PBEsol gives Te substituting for Se in Pd2Se3 [R-3c] (1 in 24) an energy of substitution of 0.08 eV.
HSEsol predicts that the (100) surface of Mg2ZnO3 [Cmc21] (14.7 Å film) (remark: doubtful: it includes the strain energy of another functional's geometry) has an E_surf of 1.51 J/m^2.
r²SCAN predicts that a substitutional P impurity at the Te site (next to 3 Ti) in TiMnTe4 [P-3m1, trigonal] (1-in-16 replacement) has a DOS within ~0.4 eV of EF of 0.387 states/eV per atom, a spin polarization around the Fermi energy of 38.15 %, a net spin magnetic moment per cell of 11.79 μ_B and a largest single-site spin moment (m_max) of 3.666 μ_B.
HSE06 gives AgZn2AlS4 [I-42m] a CBM effective mass of 0.22 m_0.
r²SCAN gives a substitutional In impurity at the Hg site in Ag2HgSiS4 [I-42m, tetragonal] (1-in-4 replacement) (remark: doubtful) a net spin magnetic moment per cell of 0.467 μ_B and a largest single-site spin moment (m_max) of 0.113 μ_B.
PET-MAD-S 1.6 (machine-learned potential) predicts that Al substituting for Mo in Mo2Ga2C [P63/mmc] (1 in 16) has an energy of substitution of 0.52 eV.
MACE-MPA-0 (machine-learned potential) gives Ga2BAs3(1 0 0) surface [I-4m2, tetragonal] (thickness t = 9.4 Å) an E_surf of 0.46 J/m^2.
HSE06 gives the (110) surface of MgLaCuZn [F-43m] (9.7 Å film) (remark: doubtful: it includes the strain energy of another functional's geometry) an E_surf of 0.96 J/m^2.